Simulation summary

HSE predicts that orthorhombic Cu2 Hg1 S2 Se2 Sn1 (space group Fmm2) has a mean electron effective mass of 0.09 m_e.
optPBE-vdW predicts that tetragonal Br1 Cl5 Cs2 K1 Mo1 (space group I4mm) has a net magnetic moment of 0.3 μB/atom.
r²SCAN predicts that Vac(Se)^{×} (site 1 of 2) in hexagonal scandium monoselenide (space group P6_3/mmc) (32-atom supercell, Sc-rich conditions) has a formation energy of 0.7 eV.
PBEsol+D3 predicts that H6SeSBr2 (space group R3m) (remark: doubtful: it relaxed to a cell whose proportions differ from the given one's by over 8%) has an elastic constant C33 of 23.06 GPa, an elastic constant C44 of 12.81 GPa, a highest zone-centre vibration of the computed cell of 2039 cm⁻¹, an energy of mixing from H3SBr and H3SeBr in the R3m structure of 1.739 meV/atom and a Poisson's ratio (Hill average) of 0.312.
r²SCAN gives a (100) slab of tetragonal As3 Pd4 Sr2 (space group I-4m2) (6.4 Å thin film) (remark: doubtful) a density of states within about 0.2 eV of the Fermi level of 0.458 states/eV per atom.
DD-RSH-CAM predicts that Vac(S)^{×} (next to 4 Zn) in monoclinic Cd1 Mg2 S6 Zn3 (space group Cm) (24-atom simulation cell) has a calculated widest gap near the Fermi level of 3.041 eV and a calculated gap between filled and empty levels of 3.041 eV.
GAM predicts that a (110) slab of tetragonal Cr1 Pd3 Ti4 (space group P4/mmm) (10.3 Å thin film) (remark: doubtful: it includes the strain energy of another functional's geometry) has a surface energy of 2.0 J/m2.
optPBE-vdW predicts that Bi(Se) (site 1 of 3) in rhombohedral Be2 S4 Se3 Zn5 (space group R3m) (on 1 of 9 sublattice sites) (remark: doubtful: it includes the strain energy of another functional's geometry) has a substitution energy of 3.3 eV.
HSE06+D3(BJ) gives a neutral P vacancy in AlBNP (space group R3m) (64-atom cell, from the pure elements) (remark: doubtful: it includes the strain energy of another functional's geometry) a formation energy of 5.7 eV.
r²SCAN predicts that the (010) surface of ZrCoGe (space group Pnma) (5.8 Å film) has a surface energy of 2.2 J/m2.
r²SCAN gives the (100) surface of TiV2Mn (space group Immm) (8.8 Å film) (remark: doubtful) a surface energy of 2.2 J/m2.
HSE predicts that S(Se) (site 2 of 2) in orthorhombic Ca2 Mg1 Se3 (space group Immm) (on 1 of 15 sublattice sites) has a calculated widest gap near the Fermi level of 3.276 eV and a calculated gap between filled and empty levels of 3.276 eV.
HSE gives Ag(In) in tetragonal Cu3 In2 Pd1 Zr2 (space group P-4m2) (on 1 of 8 sublattice sites) a substitution energy of 1.0 eV.
HSE gives P substituting for C (site 2 of 2) in AgC2O2 (space group P21/c) (12.5% P) a calculated widest gap near the Fermi level of 0.479 eV and a calculated gap between filled and empty levels of 0.000 eV.
HSEsol predicts that the (100) surface of In4GaN5 (space group Imm2) (6.9 Å film) has an ionization energy of 5.9 eV.
BEEF-vdW gives orthorhombic Ga3 In3 La1 Y2 (space group Amm2) a volume of 25 Å³/atom.
r²SCAN predicts that a (100) slab of tetragonal Al5 Ni2 Zr1 (space group I4/mmm) (10.0 Å thin film) has a density of states within about 0.2 eV of the Fermi level of 0.408 states/eV per atom.
r2SCAN+D3(BJ) gives a sheet of Hf3S2Se2Te2 (space group C2) (1 layer) a hole mass (harmonic mean over directions) of 0.211 m_e.
HSE06+D3 predicts that a two-dimensional crystal of monoclinic Ga3 In1 Se2 Te2 (space group Cm) (1-layer) (remark: doubtful) has an ionization energy of 5.7 eV.
r²SCAN predicts that C(N) (next to 1 Li, 1 Nb and 4 Sc) in orthorhombic Li1 N4 Nb1 Sc2 (space group Fmm2) (on 1 of 16 sublattice sites) has a lattice constant a of 6.228 Å, a lattice constant b of 9.069 Å, a lattice constant c of 6.225 Å, a mean distance from the doped site to its 6 nearest neighbours of 2.234 Å and a change in volume per atom of 0.545 %.
r²SCAN predicts that orthorhombic Mn1 P1 Zr1 (space group Pnma) has a density of states within about 0.4 eV of the Fermi level of 0.386 states/eV per atom, a spin polarisation near the Fermi level of -14.59 % and a largest spin moment on one atom of 2.567 μB.
GGA-PBEsol predicts that a (100) slab of triclinic Au4 In1 Si1 (space group P-1) (8.9 Å thin film) (remark: doubtful: the cells may differ in a second way, such as a distortion that only some of them made, so their differences needn't come from the stated change) has a density of states within about 0.2 eV of the Fermi level of 0.359 states/eV per atom.
HSE gives a (010) slab of orthorhombic Ca2 F1 P1 (space group Pmmn) (8.5 Å thin film) an ionization energy of 2.4 eV.
r²SCAN predicts that monoclinic Al1 Ga1 In6 N8 (space group Cm) has a lattice constant a of 12.68 Å, a lattice constant b of 3.428 Å and a lattice constant c of 11.94 Å.
GGA-PBEsol gives Zn(Cu) (next to 8 Al and 4 Cu) in tetragonal Ag1 Al4 Cu2 (space group I4mm) (on 1 of 10 sublattice sites) a density of states within about 0.4 eV of the Fermi level of 0.346 states/eV per atom.
r²SCAN predicts that a (110) slab of cubic Al1 Ir2 Zn1 (space group Fm-3m) (8.5 Å thin film) has a calculated band gap of 0.0 eV.
r²SCAN gives Ti(As)^{×} in monoclinic As2 Ba1 O8 Ti1 (space group C2/m) (36-atom simulation cell) a mean outward shift of the defect site's first shell of neighbours of 0.119 Å and a largest shift of a host atom of 0.202 Å.
HSE predicts that C(O) in tetragonal Bi1 La2 O2 (space group I4/mmm) (on 1 of 10 sublattice sites) has a substitution energy of 8.6 eV.
r²SCAN gives the (11-20) surface of YScAu2Ga2 (space group P-3m1) (6.6 Å film) a work function of 4.3 eV.
optB88-vdW predicts that a (010) slab of orthorhombic Mn1 Rh3 Sc2 (space group Cmmm) (19.7 Å thin film) has a density of states within about 0.2 eV of the Fermi level of 0.489 states/eV per atom, a spin polarisation near the Fermi level of 13.28 % and a largest spin moment on one atom of 3.663 μB.
r²SCAN predicts that a neutral Ti vacancy in TiFePd4 (space group Cmmm) (36-atom cell, from the pure elements) (remark: doubtful) has a formation energy of 3.1 eV.
HSE gives a (010) slab of orthorhombic Au2 P1 Rb1 Se4 (space group I222) (8.0 Å thin film) a calculated smallest direct gap of 2.949 eV.